Calculations on an H atom (of a hydroxyl; nearest O at 0.989 and 1.68 Å; its O has Ga at 1.91 Å (which has 4 O), In at 2.08 Å (5 O)) at interstitial H (charge +1; as a hydroxyl; nearest metals Ga at 2.4 Å, Ga at 2.5 Å, In at 2.7 Å, Ga at 2.8 Å and In at 3.5 Å) in low-density a-InGaZnO4 (ρ = 5.53 g/cm³) with r2SCAN meta-GGA (remark: such values missed their lab check, which had only other elements; a learned potential made the glass) yield a quadrupole coupling C_Q of ²H of 0.215 MHz and a field-gradient asymmetry η of 0.11.